DFT results

[r2SCAN+rVV10] RbNaNi2RhPtAl2Si2 (Pmm2): total magnetic moment per atom = 0.00 μB per atom
[r2SCAN] scandium titanium tantalum carbide (Sc6Ti6Ta4C15) (Im-3m): modulus of rigidity (G) = 175 GPa, E = 419 GPa
[r2SCAN+rVV10] nickel indium tantalum telluride (Ni12In6TaTe12) (P-1): ρ = 8.18 g/cm3, decomposition energy (negative if stable) = 67 meV/atom, cohesive energy per atom = 3.88 eV/atom, DOS(E_F) = 0.70 per eV per atom
[HSE06] Ge15Se2 (P-3m1): calculated electronic band gap = 0.71 eV